Calculated properties

Within PBEsol, CaZn3O4 [R3m, no. 160] (uniaxial [11-20] strain of -1.2%) is found to have a cell parameter along the c axis of 32.73 Å, a mass density of 4.818 g/cm3, an average nearest-neighbor distance ⟨dNN⟩ of 1.984 Å, a shortest center-to-vertex distance in the Ca coordination polyhedron of 2.120 Å, a distance from Ca to its farthest first-shell neighbor of 2.263 Å and a ⟨ε⊥⟩ of 0.462 %. Within PBEsol, GaAl2 [I4/mmm, no. 139] (uniaxial [100] strain of -0.8%) (remark: doubtful: the k-mesh, or the interpolation on it, may be too coarse) is found to have a cell parameter along the c axis of 11.67 Å, a mass density of 4.133 g/cm3, an average nearest-neighbor distance ⟨dNN⟩ of 2.827 Å, a shortest center-to-vertex distance in the Ga coordination polyhedron of 2.844 Å, a distance from Ga to its farthest first-shell neighbor of 2.935 Å and a ⟨ε⊥⟩ of 0.233 %. Within PBEsol, WCoGe [P-62m] (-3% biaxial strain in the (10-10) plane) is found to have a cell parameter along the c axis of 3.708 Å, a mass density of 13.57 g/cm3, an average nearest-neighbor distance ⟨dNN⟩ of 2.363 Å, a shortest center-to-vertex distance in the W coordination polyhedron of 2.487 Å, a distance from W to its farthest first-shell neighbor of 3.241 Å and an ε⊥ (normal to the (10-10) plane) of 3.633 %. Within PBE, CaMgNH [I4_1md, no. 109] (+0.75% isotropic strain within the (100) plane) is found to have a cell parameter along the c axis of 10.20 Å, a mass density of 2.398 g/cm3, an average nearest-neighbor distance ⟨dNN⟩ of 2.224 Å, a shortest center-to-vertex distance in the Ca coordination polyhedron of 2.315 Å, a distance from Ca to its farthest first-shell neighbor of 2.705 Å and an ε⊥ (normal to the (100) plane) of -0.334 %. BN [P63/mmc] (-1% biaxial strain in the (0001) plane) was studied in rVV10 (remark: doubtful), where its cell parameter along the c axis equals 6.679 Å. When unstrained BN (hexagonal (h-BN), P63/mmc) is measured, a = 2.504, c = 6.661 Å. PtPd2NiSi2 [P-4m2] (+1.5% biaxial strain in the (100) plane) was studied in PBEsol, where its cell parameter along the c axis equals 5.587 Å, its mass density equals 9.862 g/cm3, its average nearest-neighbor distance ⟨dNN⟩ equals 2.397 Å, its shortest center-to-vertex distance in the Pd coordination polyhedron equals 2.379 Å, its distance from Pd to its farthest first-shell neighbor equals 2.820 Å and its ε⊥ (normal to the (100) plane) equals -1.917 %. Within PBE, Ti6GaPb [P-6m2, no. 187] (uniaxial [11-20] strain of +3%) is found to have a cell parameter along the c axis of 4.718 Å, a mass density of 6.611 g/cm3, an average nearest-neighbor distance ⟨dNN⟩ of 2.857 Å, a shortest center-to-vertex distance in the Pb coordination polyhedron of 2.892 Å, a distance from Pb to its farthest first-shell neighbor of 3.017 Å and a ⟨ε⊥⟩ of -1.140 %. Within PBEsol, Ba2RuPbO6 [P4/mmm, no. 123] (uniaxial [100] strain of +2.4%) is found to have a cell parameter along the c axis of 8.371 Å, a mass density of 7.601 g/cm3, an average nearest-neighbor distance ⟨dNN⟩ of 2.195 Å, a shortest center-to-vertex distance in the Ba coordination polyhedron of 2.864 Å, a distance from Ba to its farthest first-shell neighbor of 3.074 Å and a ⟨ε⊥⟩ of -0.569 %. Within PBEsol, W3MoO12 [P4, no. 75] (-1% isotropic strain within the (100) plane) is found to have a cell parameter along the c axis of 7.843 Å, a mass density of 6.565 g/cm3, an average nearest-neighbor distance ⟨dNN⟩ of 1.819 Å, a shortest center-to-vertex distance in the Mo coordination polyhedron of 1.729 Å, a distance from Mo to its farthest first-shell neighbor of 1.894 Å and an ε⊥ (normal to the (100) plane) of 0.217 %. scheelite-type SmAsO4 (uniaxial [100] strain of -1.2%) was studied in PBEsol, where its cell parameter along the c axis equals 11.34 Å, its mass density equals 6.568 g/cm3, its average nearest-neighbor distance ⟨dNN⟩ equals 1.832 Å, its shortest center-to-vertex distance in the O coordination polyhedron equals 1.718 Å, its distance from O to its farthest first-shell neighbor equals 1.722 Å and its ⟨ε⊥⟩ equals 0.491 %. Within PBE+D3(BJ), Bi3InS3Se3 [R3m, no. 160] (-2% isotropic strain within the (001) plane) is found to have a cell parameter along the c axis of 56.53 Å, a mass density of 6.996 g/cm3, an average nearest-neighbor distance ⟨dNN⟩ of 2.770 Å, a shortest center-to-vertex distance in the Bi coordination polyhedron of 2.717 Å, a distance from Bi to its farthest first-shell neighbor of 3.050 Å and an ε⊥ (normal to the (001) plane) of 2.152 %. TiWC [P3m1, no. 156] (+2% isotropic strain within the (10-10) plane) was studied in r²SCAN, where its cell parameter along the c axis equals 4.917 Å, its mass density equals 10.49 g/cm3, its average nearest-neighbor distance ⟨dNN⟩ equals 2.116 Å, its shortest center-to-vertex distance in the Ti coordination polyhedron equals 2.108 Å, its distance from Ti to its farthest first-shell neighbor equals 2.139 Å and its ε⊥ (normal to the (10-10) plane) equals -1.381 %. Within PBEsol, t-HfO2 (-1.2% isotropic strain within the (100) plane) is found to have a cell parameter along the c axis of 5.069 Å, a mass density of 10.96 g/cm3, an average nearest-neighbor distance ⟨dNN⟩ of 2.057 Å, a shortest center-to-vertex distance in the O coordination polyhedron of 2.051 Å, a distance from O to its farthest first-shell neighbor of 2.070 Å and an ε⊥ (normal to the (100) plane) of 0.964 %. When unstrained HfO2 (phase not stated) is measured, the density is 10.108 g/cm³ (X-ray diffraction). Within PBE, Os2AuZn4Ga [R-3m, no. 166] (remark: doubtful) is found to have a cell parameter along the c axis of 21.38 Å. HfTlAlBi2 [P-4m2, no. 115] (-2.4% isotropic strain within the (100) plane) was studied in PBEsol, where its cell parameter along the c axis equals 8.750 Å, its mass density equals 9.164 g/cm3, its average nearest-neighbor distance ⟨dNN⟩ equals 2.959 Å, its shortest center-to-vertex distance in the Bi coordination polyhedron equals 2.922 Å, its distance from Bi to its farthest first-shell neighbor equals 3.097 Å and its ε⊥ (normal to the (100) plane) equals 2.022 %. Within PBEsol, SiSn [R-3m, no. 166] (+1% isotropic strain within the (11-20) plane) is found to have a cell parameter along the c axis of 20.91 Å, a mass density of 4.471 g/cm3, an average nearest-neighbor distance ⟨dNN⟩ of 2.481 Å, a shortest center-to-vertex distance in the Si coordination polyhedron of 2.357 Å, a distance from Si to its farthest first-shell neighbor of 2.615 Å and an ε⊥ (normal to the (11-20) plane) of -0.526 %.